Task: estimate the PBEsol result for Fe substituting for Nb (Fe_Nb) in fergusonite lutetium orthoniobate [C2/c] (1-in-4 replacement).
Answer: total magnetic moment per cell 3 Bohr magnetons and largest local magnetic moment (spin contribution) 2.067 Bohr magnetons

Q: What does r²SCAN+rVV10 give for MoPt2Se5Te [Cm]?
A: The average volume per atom is 23.2 Å3/atom.